We ran HSE06 on r²SCAN geometries on an In atom (bonded to 5 O; 2.62 Å from the defect) at interstitial H (charge +1; as a hydroxyl; nearest metals Ga at 2.4 Å, In at 2.6 Å, Zn at 2.8 Å, Ga at 3.2 Å and Zn at 3.3 Å) in reduced-density amorphous InGaZnO4 (ρ = 4.75 g cm⁻³) (remark: such values missed their lab check, which had only other elements; a learned potential made the glass) and found that its ¹¹⁵In NMR quadrupolar coupling parameter C_Q is 210 MHz.